Computed values

| compound | symmetry | functional | result |
|---|---|---|---|
| BaAlSbSe4 | P21/m | r²SCAN+rVV10 | formation energy per atom -1.13 eV atom⁻¹ |
| Cs2Zr7CCl18 | R-3 | HSE | size of the largest magnetic moment inside any zirconium atomic sphere 0.57 μ_B |
| AlHf3CN | P-3m1 | r²SCAN | average volume per atom 14.7 Å^3/atom |
| SnBi | Fmmm | r²SCAN+rVV10 | ε2 at 3 eV excluding the intraband (Drude) term 12; ε2 at 5 eV excluding the intraband (Drude) term 4.4 |